Simulation summary

* slab model of the orthorhombic Pca21 HfO2 (100) surface (free-standing, 6 cation layers), polar axis c, 1×2 cell, bare, 1 Nb for Hf and 1 N for O per 51 Å² cell, dopants in the second cation layer: LDA on r2SCAN+rVV10 geometries (remark: not checked against measurements; the doped film is only metastable) Nb doping energy relative to monoclinic NbON as reactant and monoclinic HfO2 as product 0.471 eV per Nb, change in vacuum-level offset upon doping (face nearer the dopants minus far face) -0.15 eV